{"formula": "Si vacancy near the interface of nitrided SiO2 on Si0.75Ge0.25(110) strained to Si", "case": "8.5 Å into the Si0.75Ge0.25 from interface 1, at a site bonded to 3 Ge + 1 Si", "xc": "HISS", "remark": "one site in one model; one charge is only metastable; the same calculation in HSE06 missed its lab check", "ε(+2/+1) − E_VBM, Si0.75Ge0.25 [eV]": -0.11, "ε(-2/-3) − E_VBM, Si0.75Ge0.25 [eV]": 1.37}